Calculated properties

| Compound | Symmetry | Theory | Volume [Å³/atom] |
|---|---|---|---|
| rhombohedral K3YCl6 | No. 148 | PBEsol | 32 |